{"compound": "rhombohedral gold indium bismuth antimonide (Au₉In₃Bi₂Sb)", "space_group": "R3", "method": "vdW-DF3-opt2", "remark": "doubtful: it includes the strain energy of another functional's geometry", "excess enthalpy over a mechanical mixture of P3m1 Au₃InBi and P3m1 Au₃InSb [meV/atom]": -1.284}
{"compound": "CaPd2In7", "space_group": "I4/mmm", "system": "neutral In-on-Pd antisite, 30-atom cell, from the pure elements", "method": "PBEsol", "formation enthalpy [eV]": 1.74}
{"compound": "Ni2In2Bi", "space_group": "P3m1", "system": "(11-20) surface, 4.4 Å film", "method": "r²SCAN", "workfunction [eV]": 4.16}
{"compound": "Zr4CuGa", "space_group": "I422", "system": "neutral Cu-on-Zr antisite, 24-atom cell", "method": "r²SCAN+SOC", "density of states N(E) averaged over approximately EF ± 0.4 eV [states/eV per atom]": 0.914}